When Ru2CaP2 [Fmmm] is calculated with HSE06, the average DOS within approximately ±0.4 eV of the Fermi level is 0.222 states/eV per atom. We ran r²SCAN on AgZnPt2La [F222] and found that its average DOS within approximately ±0.4 eV of the Fermi level is 0.405 states/eV per atom, its highest Γ-point phonon frequency of the simulation cell is 180.2 cm-1 and its formation energy referenced to the I4/mmm phases of LaPt2Zn2 and LaPt2Ag2 is 33.16 meV/atom. When Ru (P63/mmc) is measured, the shear modulus is 172.6 GPa. When Ru (hcp, P63/mmc) is measured, the Young's modulus is 414 GPa (293 K, static). When elemental ruthenium [Fm-3m] is calculated with r²SCAN, the average DOS within approximately ±0.4 eV of the Fermi level is 1.073 states/eV per atom, the polycrystalline shear modulus in the Voigt-Reuss-Hill approximation is 191.3 GPa, the Young's modulus (Voigt–Reuss–Hill average) is 482.1 GPa, the stiffness matrix element C11 is 504.1 GPa, the stiffness matrix element C12 is 249.8 GPa and the stiffness matrix element C44 is 251.7 GPa. When Sn4Mn4InLi3 [I4mm] is calculated with r²SCAN, the average DOS within approximately ±0.4 eV of the Fermi level is 0.444 states/eV per atom, the degree of spin polarisation around EF is -5.74 %, the highest Γ-point phonon frequency of the simulation cell is 305.1 cm-1 and the maximum atom-resolved spin moment is 4.133 μB. We ran r²SCAN on Ga4InMgS8 [F-43m] (-3% strain along [111], no Poisson relaxation) and found that its average DOS within approximately ±0.4 eV of the Fermi level is 0.171 states/eV per atom, its ΔE vs. the undeformed cell is 7.273 meV/atom and its uniaxial stress (tension positive) is -3.945 GPa. When PdFe2NbTi2 [I4/mmm] is calculated with MS2, the average DOS within approximately ±0.4 eV of the Fermi level is 0.627 states/eV per atom. We ran r²SCAN on LaSc4 [I4/mmm] and found that its average DOS within approximately ±0.4 eV of the Fermi level is 1.741 states/eV per atom, its polycrystalline shear modulus in the Voigt-Reuss-Hill approximation is 14.54 GPa, its Young's modulus (Voigt–Reuss–Hill average) is 39.35 GPa, its highest Γ-point phonon frequency of the simulation cell is 199.1 cm-1, its ν (Hill average) is 0.353 and its polycrystalline P-wave velocity is 4.064 km s⁻¹. We ran OFR2 on PtNi3Si8 [Pm-3m] and found that its average DOS within approximately ±0.4 eV of the Fermi level is 0.270 states/eV per atom and its formation energy referenced to the Fm-3m phases of NiSi2 and PtSi2 is 19.70 meV/atom.